Computed values

We ran r²SCAN on a neutral Zn-on-Si antisite in BaZn2GeSi (I4mm) (25-atom cell, from the pure elements) and found that its formation enthalpy is 0.23 eV.
We ran r²SCAN on the Ga(Mg) defect (site 1 of 2) in Mg₃Pb₅S₈ (Amm2) (1 in every 6 substituted) and found that its lattice parameter along the a axis is 5.836 angstrom, its unit cell dimension b is 8.021 angstrom, its lattice parameter c is 16.16 angstrom, its ⟨d⟩ from the doped site to its 6 NNs is 2.854 angstrom and its volumetric strain based on volume per atom is 0.505 %.
When the (001) surface plane of Cd₂CuP₂O₈ (P-1) (19.5-Å-thick slab) is calculated with r²SCAN, the largest local spin magnetic moment μ_spin is 0.703 μ_B.
When BaPtZn₃ (Cmc2₁) is calculated with r²SCAN, the volume is 21.9 A^3/atom.
When the neutral Y(Sc) defect (site 1 of 3) in YScN₂ (C2) (pure-element reservoirs, 36-atom supercell) is calculated with HSE (remark: doubtful: it includes the strain energy of another functional's geometry), the formation enthalpy is 0.49 eV.
When the neutral Sr(Al) defect (site 1 of 3) in SrZn₂Al₆ (P4/mmm) (cell size N_atoms = 36) is calculated with GGA-PBEsol, the density of states within about 0.4 eV of the Fermi energy is 0.420 states/eV per atom.
We ran r2SCAN+rVV10 on the (001) surface plane of Hf₂Ni₃Cu₄ (C2/m) (12.0-Å-thick slab) and found that its surface energy per unit area is 2.10 J/m^2.
When Hf₄Ni₄Al₂SbAs (I-4) is calculated with GGA-PBEsol, the volume is 17.0 A^3/atom.
We ran r²SCAN on Sr₃Ca₂Sb₃ (P6₃/mcm) and found that its density of states within about 0.4 eV of the Fermi energy is 0.285 states/eV per atom.
We ran HSE on Sr₄SbAsBr₂ (P2₁/m) and found that its calculated band gap is 1.59 eV.
When the (100) surface plane of MnNi₃ (I4/mmm) (3.5-Å-thick slab) is calculated with MEAM (force field) (remark: not the ground state), the surface energy per unit area is 1.89 J/m^2.
We ran GGA-PBEsol on IrPdZnSn (I-4m2) and found that its minimum optical phonon frequency ω_min at the Γ point (imaginary modes negative) is 58.81 cm⁻¹.
When the neutral Vac(Al) defect (next to 8 Al, 3 Nb and 1 Ti) in TiNbWAl₉ (Cm) (cell size N_atoms = 36) is calculated with HSE, the density of states within about 0.4 eV of the Fermi energy is 0.261 states/eV per atom.
When the (11-20) surface plane of PtB (P-3m1) (9.2-Å-thick slab) is calculated with GGA-PBEsol, the density of states within about 0.2 eV of the Fermi energy is 0.270 states/eV per atom.
When the neutral Hᵢ defect in Ti₃Co₅ (Pbam) (32-atom simulation cell, Ti-rich chemical potentials) is calculated with GGA-PBEsol, the formation enthalpy is -0.19 eV.
We ran MACE-MPA-0 (machine-learned potential) on the (10-11) surface plane of AlB2-type TbB₂ (9.0-Å-thick slab) and found that its surface energy per unit area is 1.57 J/m^2.